Calculated properties

At the r2SCAN+D3(BJ) level, a sheet of Sb2SSeTe (R3m) (3 layers) (remark: doubtful) shows an ionization potential of 4.0 eV. According to MACE-MPA-0+D3(BJ) (machine-learned potential), the ordered In0.5Al0.5As (11-20) surface (#156) (slab thickness = 8.3 Å) has a surface energy of 0.7 J/m². At the HSE06@PBE level, Ge3ZnO4 (#25) shows a computed band gap of 1.7 eV. At the PBE level, the TiO2-II (010) surface (slab thickness = 8.4 Å) shows a surface energy of 0.8 J/m². In the lab, TiO2 (rutile, P42/mnm) shows a mean surface energy of 2.2 J/m² (calorimetry).